{"formula": "low-density amorphous structure of InGaZnO4 at 4.75 grams per cubic centimetre", "case": "O atom (bonded to 1 In and 2 Ga at 1.81 to 2.07 Å), defect-free, quenched sample 4", "xc": "LAK on r²SCAN geometries", "remark": "such values missed their lab check; a learned potential made the glass", "¹⁷O quadrupole coupling constant (C_Q) [MHz]": 5.53}
{"formula": "amorphous indium gallium oxide with an atomic In:Ga ratio of 2:1", "case": "O atom (bonded to 2 In and 1 Ga at 1.88 to 2.14 Å), defect-free, quenched sample 2", "xc": "LAK on r²SCAN geometries", "remark": "such values missed their lab check; a learned potential made the glass", "¹⁷O quadrupole coupling constant (C_Q) [MHz]": 5.56}
{"formula": "amorphous In-Ga-Zn-O (In:Ga:Zn = 5:1:3)", "case": "O atom (bonded to 2 In and 2 Zn; to 3 In and 2 Zn without the defect; 2.70 Å from the defect) at an O vacancy holding two H (charge 0; as two H on metals; the missing O was bonded to 3 In and 1 Zn; nearest metals In at 2.0 Å, In at 2.5 Å, Zn at 2.5 Å, In at 2.7 Å and In at 2.8 Å)", "xc": "LAK on r²SCAN geometries", "remark": "such values missed their lab check; a learned potential made the glass; includes a lasting rearrangement of the glass; the sign means little, as η is near 1", "¹⁷O quadrupole coupling constant (C_Q) [MHz]": 2.41}
{"formula": "amorphous indium gallium oxide with an atomic In:Ga ratio of 1:2", "case": "O atom (bonded to 1 In and 2 Ga; 2.91 Å from the defect) at an O vacancy holding one H (charge +1; as H on metal; the missing O was bonded to 4 Ga; nearest metals Ga at 1.8 Å, Ga at 2.0 Å, Ga at 2.2 Å, Ga at 2.2 Å and Ga at 3.3 Å)", "xc": "r²SCAN", "remark": "such values missed their lab check; a learned potential made the glass", "¹⁷O quadrupole coupling constant (C_Q) [MHz]": 5.48, "electric-field-gradient (EFG) asymmetry η": 0.45}
{"formula": "amorphous indium gallium oxide with an atomic In:Ga ratio of 1:1", "case": "O atom (bonded to 2 In and 1 Ga; 3.21 Å from the defect) at an O vacancy (charge +2; the missing O was bonded to 2 In and 1 Ga; nearest metals Ga at 2.5 Å, In at 2.5 Å, In at 2.6 Å, Ga at 2.7 Å and In at 3.4 Å)", "xc": "HSE06 on r²SCAN geometries", "remark": "such values missed their lab check; a learned potential made the glass", "¹⁷O quadrupole coupling constant (C_Q) [MHz]": 6.25}
{"formula": "Ga2O3 in the amorphous phase", "case": "O atom (bonded to 3 Ga; 3.69 Å from the defect) at an O vacancy (charge 0; the missing O was bonded to 3 Ga; nearest metals Ga at 1.6 Å, Ga at 1.6 Å, Ga at 3.0 Å, Ga at 3.1 Å and Ga at 3.8 Å)", "xc": "HSE06 on r²SCAN geometries", "remark": "such values missed their lab check; a learned potential made the glass", "¹⁷O quadrupole coupling constant (C_Q) [MHz]": 4.25}
{"formula": "amorphous In-Ga-Zn-O (In:Ga:Zn = 3:1:1)", "case": "O atom (bonded to 3 In at 2.07 to 2.15 Å), defect-free, quenched sample 3", "xc": "HSE06 on r²SCAN geometries", "remark": "such values missed their lab check; a learned potential made the glass", "¹⁷O quadrupole coupling constant (C_Q) [MHz]": 5.38}
{"formula": "amorphous gallium zinc oxide with an atomic Ga:Zn ratio of 5:1", "case": "O atom (bonded to 3 Ga; 3.59 Å from the defect) at an O vacancy (charge 0; the missing O was bonded to 2 Ga and 1 Zn; nearest metals Ga at 1.6 Å, Ga at 1.8 Å, Zn at 2.5 Å, Ga at 3.0 Å and Ga at 3.3 Å)", "xc": "r²SCAN", "remark": "such values missed their lab check; a learned potential made the glass", "¹⁷O quadrupole coupling constant (C_Q) [MHz]": 6.15, "electric-field-gradient (EFG) asymmetry η": 0.37}
{"formula": "amorphous In-Ga-Zn-O (In:Ga:Zn = 5:1:6)", "case": "O atom (bonded to 2 In, 1 Ga and 1 Zn; 3.03 Å from the defect) at an O vacancy holding two H (charge +2; as one H on metal and a hydroxyl; the missing O was bonded to 3 In; nearest metals In at 2.0 Å, In at 2.3 Å, In at 2.6 Å, In at 2.9 Å and In at 3.3 Å)", "xc": "HSE06 on r²SCAN geometries", "remark": "such values missed their lab check; a learned potential made the glass", "¹⁷O quadrupole coupling constant (C_Q) [MHz]": -1.28}
{"formula": "amorphous In-Ga-Zn oxide (In:Ga:Zn = 3:1:2)", "case": "O atom (neighbours Ga at 1.87 Å (which has 4 O), Zn at 2.19 Å (4 O), In at 2.31 Å (5 O), In at 2.35 Å (5 O); 2.79 Å from the defect) at an O vacancy (charge +2; the missing O was bonded to 3 In and 1 Zn; nearest metals In at 2.4 Å, In at 2.4 Å, In at 2.4 Å, Zn at 2.9 Å and In at 3.2 Å)", "xc": "r²SCAN", "remark": "such values missed their lab check; a learned potential made the glass; the sign means little, as η is near 1", "¹⁷O quadrupole coupling constant (C_Q) [MHz]": 3.83, "electric-field-gradient (EFG) asymmetry η": 0.99}
{"formula": "amorphous In-Ga-Zn-O (In:Ga:Zn = 2:1:1)", "case": "O atom (bonded to 2 In and 2 Zn; 3.89 Å from the defect) at an O vacancy (charge +2; the missing O was bonded to 2 In and 1 Ga; nearest metals In at 2.2 Å, Ga at 2.7 Å, Zn at 2.7 Å, In at 2.7 Å and Zn at 3.0 Å)", "xc": "HSE06 on r²SCAN geometries", "remark": "such values missed their lab check; a learned potential made the glass; the sign means little, as η is near 1", "¹⁷O quadrupole coupling constant (C_Q) [MHz]": -3.76}
{"formula": "amorphous In-Ga-Zn-O (In:Ga:Zn = 1:1:4)", "case": "O atom (bonded to 3 Zn; 2.20 Å from the defect) at an O vacancy holding two H (charge +2; as one H on metal and a hydroxyl; the missing O was bonded to 4 Zn; nearest metals Zn at 2.0 Å, Zn at 2.3 Å, Zn at 2.3 Å, Zn at 2.3 Å and Zn at 3.5 Å)", "xc": "HSE06 on r²SCAN geometries", "remark": "such values missed their lab check; a learned potential made the glass", "¹⁷O quadrupole coupling constant (C_Q) [MHz]": 4.07}
{"formula": "amorphous In-Ga-Zn oxide (In:Ga:Zn = 2:2:1)", "case": "O atom (bonded to 4 In; 2.94 Å from the defect) at interstitial H (charge +1; as a hydroxyl; nearest metals In at 2.6 Å, Ga at 2.6 Å, In at 2.7 Å, Ga at 2.7 Å and Ga at 3.0 Å)", "xc": "LAK on r²SCAN geometries", "remark": "such values missed their lab check; a learned potential made the glass", "¹⁷O quadrupole coupling constant (C_Q) [MHz]": 3.01}
{"formula": "amorphous In-Ga-Zn-O (In:Ga:Zn = 1:3:6)", "case": "O atom (bonded to 1 In and 3 Zn; 2.90 Å from the defect) at an O vacancy (charge +2; the missing O was bonded to 1 In and 2 Zn; nearest metals In at 2.3 Å, Zn at 2.6 Å, Zn at 2.9 Å, Zn at 2.9 Å and Zn at 3.1 Å)", "xc": "HSE06 on r²SCAN geometries", "remark": "such values missed their lab check; a learned potential made the glass", "¹⁷O quadrupole coupling constant (C_Q) [MHz]": -1.55}
{"formula": "amorphous indium zinc oxide with an atomic In:Zn ratio of 1:3", "case": "O atom (bonded to 1 In and 3 Zn at 1.99 to 2.19 Å), defect-free, quenched sample 4", "xc": "r²SCAN with semicore states", "remark": "such values missed their lab check; a learned potential made the glass", "¹⁷O quadrupole coupling constant (C_Q) [MHz]": 4.25}
{"formula": "amorphous In-Ga-Zn-O (In:Ga:Zn = 2:1:2)", "case": "O atom (bonded to 4 In and 1 Zn; 3.89 Å from the defect) at interstitial H (charge -1; as H on metal; nearest metals Zn at 1.6 Å, In at 2.0 Å, Zn at 2.8 Å, Zn at 3.5 Å and Zn at 3.6 Å)", "xc": "r²SCAN", "remark": "such values missed their lab check; a learned potential made the glass; usually not the lowest form at this charge; the sign means little, as η is near 1", "¹⁷O quadrupole coupling constant (C_Q) [MHz]": -1.33, "electric-field-gradient (EFG) asymmetry η": 0.93}
{"formula": "amorphous In-Ga-Zn-O (In:Ga:Zn = 1:1:2)", "case": "O atom (bonded to 1 In, 1 Ga and 1 Zn; 3.41 Å from the defect) at an O vacancy (charge 0; the missing O was bonded to 1 In and 2 Zn; nearest metals In at 1.8 Å, Zn at 1.8 Å, Zn at 2.2 Å, Zn at 2.8 Å and In at 3.4 Å)", "xc": "HSE06 on r²SCAN geometries", "remark": "such values missed their lab check; a learned potential made the glass", "¹⁷O quadrupole coupling constant (C_Q) [MHz]": 3.82}
{"formula": "amorphous indium gallium oxide with an atomic In:Ga ratio of 3:1", "case": "O atom (bonded to 2 In and 1 Ga; 2.58 Å from the defect) at interstitial H (charge -1; as a hydroxyl; nearest metals Ga at 2.4 Å, Ga at 2.5 Å, In at 2.7 Å, Ga at 2.8 Å and In at 3.0 Å)", "xc": "r²SCAN", "remark": "such values missed their lab check; a learned potential made the glass; it may ionize in a larger cell; metals trap two of the electrons, and in HSE06 such forms are almost never as stable as charge +1; includes a lasting rearrangement of the glass", "¹⁷O quadrupole coupling constant (C_Q) [MHz]": 4.47, "electric-field-gradient (EFG) asymmetry η": 0.42}
{"formula": "amorphous In-Ga-Zn-O (In:Ga:Zn = 2:3:1)", "case": "O atom (bonded to 2 In and 1 Ga; 2.57 Å from the defect) at an O vacancy holding two H (charge 0; as two H on metals; the missing O was bonded to 1 In and 2 Ga; nearest metals Ga at 1.8 Å, In at 2.1 Å, Ga at 2.5 Å, Zn at 3.3 Å and Ga at 3.4 Å)", "xc": "LAK on r²SCAN geometries", "remark": "such values missed their lab check; a learned potential made the glass", "¹⁷O quadrupole coupling constant (C_Q) [MHz]": 4.65}
{"formula": "amorphous In-Ga-Zn oxide (In:Ga:Zn = 4:2:3)", "case": "O atom (bonded to 1 Ga and 2 Zn; 3.33 Å from the defect) at an O vacancy holding two H (charge 0; as two H on metals; the missing O was bonded to 3 In; nearest metals In at 1.9 Å, In at 2.2 Å, In at 2.3 Å, Zn at 2.9 Å and Zn at 3.2 Å)", "xc": "LAK on r²SCAN geometries", "remark": "such values missed their lab check; a learned potential made the glass; the sign means little, as η is near 1", "¹⁷O quadrupole coupling constant (C_Q) [MHz]": 3.85}